| crystal | space group | method | result |
|---|---|---|---|
| SrLaMgNbO6 | I-4 | r²SCAN | electrons per atom (filled shells, La 5d) 1.1; band centre from the valence band top (filled shells, La 5d) -2.40 eV; electrons per atom (filled shells, La 4f) 0.2; band centre from the valence band top (filled shells, La 4f) -1.43 eV; electrons per atom (filled shells, Nb 4d) 2.5; band centre from the valence band top (filled shells, Nb 4d) -3.35 eV |
| sodium cerium protactinium selenide (Na3Ce2PaSe6) | No. 12 | r2SCAN+rVV10 | electrons per atom (filled shells, Ce 5d) 1.8; electrons per atom (filled shells, Ce 4f) 1.3; band centre from the Fermi level (filled shells, Ce 4f) -0.89 eV; electrons per atom (filled shells, Pa 6d) 2.3; electrons per atom (filled shells, Pa 5f) 1.9; band centre from the Fermi level (filled shells, Pa 5f) -1.15 eV |
| ZnGaON | P1 | r²SCAN | electrons per atom (filled shells, Zn 3d) 9.9; band centre from the Fermi level (filled shells, Zn 3d) -6.36 eV; electrons per atom (filled shells, Ga 4s) 0.7; band centre from the Fermi level (filled shells, Ga 4s) -7.84 eV; electrons per atom (filled shells, Ga 4p) 0.9; band centre from the Fermi level (filled shells, Ga 4p) -5.31 eV |
| LuRuB2 | Pnma | r²SCAN | electrons per atom (filled shells, Lu 5d) 2.1; band centre from the Fermi level (filled shells, Lu 5d) -3.10 eV; electrons per atom (filled shells, Lu 4f) 14; band centre from the Fermi level (filled shells, Lu 4f) -4.12 eV; electrons per atom (filled shells, Ru 4d) 7.1; band centre from the Fermi level (filled shells, Ru 4d) -2.98 eV |
| calcium rhodium gallium antimonide (Ca2Rh5Ga2Sb) | No. 127 | r²SCAN | electrons per atom (filled shells, Sb 5s) 1.5; band centre from the Fermi level (filled shells, Sb 5s) -10.27 eV; electrons per atom (filled shells, Sb 5p) 3.3; band centre from the Fermi level (filled shells, Sb 5p) -4.01 eV |
| praseodymium nickel phosphide (Pr2Ni7P4) | No. 31 | r²SCAN | electrons per atom (filled shells, Pr 5d) 2.4; band centre from the Fermi level (filled shells, Pr 5d) -3.05 eV; electrons per atom (filled shells, Ni 3d) 8.9; band centre from the Fermi level (filled shells, Ni 3d) -2.25 eV; electrons per atom (filled shells, P 3p) 3.8; band centre from the Fermi level (filled shells, P 3p) -4.92 eV |
| intermetallic Nb13Au3 | No. 47 | r²SCAN | electrons per atom (filled shells, Nb 4d) 4.3; band centre from the Fermi level (filled shells, Nb 4d) -1.91 eV; electrons per atom (filled shells, Au 5d) 9.4; band centre from the Fermi level (filled shells, Au 5d) -5.65 eV |
| SbSiTe3 | R-3 | r2SCAN+rVV10 | electrons per atom (filled shells, Te 5p) 4.2; band centre from the valence band top (filled shells, Te 5p) -2.90 eV |
| C10H12BrNO4 | No. 2 | r2SCAN+rVV10 | electrons per atom (filled shells, C 2p) 2.8; band centre from the valence band top (filled shells, C 2p) -4.26 eV; electrons per atom (filled shells, H 1s) 0.7; band centre from the valence band top (filled shells, H 1s) -5.12 eV; electrons per atom (filled shells, O 2p) 4.4; band centre from the valence band top (filled shells, O 2p) -2.91 eV |
| intermetallic LaSn5 | No. 71 | r²SCAN | electrons per atom (filled shells, Sn 5p) 2.5; band centre from the Fermi level (filled shells, Sn 5p) -2.93 eV |
| chromium ruthenium antimonide (CrRuSb6) | No. 12 | r2SCAN+rVV10 | electrons per atom (filled shells, Sb 5p) 3.3; band centre from the Fermi level (filled shells, Sb 5p) -2.55 eV |
| Ti11Au4Zn9 | Cmmm | r²SCAN | electrons per atom (filled shells, Ti 3d) 3.1; band centre from the Fermi level (filled shells, Ti 3d) -1.60 eV; electrons per atom (filled shells, Au 5d) 9.6; band centre from the Fermi level (filled shells, Au 5d) -5.49 eV; electrons per atom (filled shells, Zn 3d) 9.9; band centre from the Fermi level (filled shells, Zn 3d) -7.36 eV |